Compound; Space group; System; Theory; Remark; Result
MnNa2F6; P-31m; AFM, alternating (10-10) planes; TM; doubtful: it includes the strain energy of another functional's geometry; total energy relative to the ferromagnetically initialized calculation -3.36 meV per Mn atom
Sb7O5F11; C2; pressurized to 7.5 GPa; GW (G0W0@HSE06); -; theoretical VBM–CBM gap 5.73 eV